DFT results

Within r2SCAN on r2SCAN+rVV10 geometries, a surface Ga atom (bonded to 5 O, and to O of the adsorbate; 1.7 Å below the adsorbate-free surface's top heavy atom) beside the adsorbed product of the step O-ZnEt* + H2O → O-Zn(OH)* + C2H6 (earlier: ZnEt2 binds at O-H and loses Et as C2H6) on (010)-oriented β-Ga2O3 with a hydroxylated surface (terminal OH: 5.8 × 10¹⁴ cm⁻², bridging OH: 5.8 × 10¹⁴ cm⁻²) (surface coverage 0.73 nm⁻²) (remark: the product may have lower forms) is found to have a ground-state partial charge on Ga from Bader analysis of 2.01 e and a Bader atomic charge q(Ga) in the core-hole final state, hole charge counted of 2.42 e.